{"compound": "ordered InSb₀.₅P₀.₅", "space_group": "P4̄m2", "method": "r2SCAN+D3(BJ)-ATM", "remark": "without LO-TO splitting", "highest optical phonon frequency at Γ [cm^-1]": 284}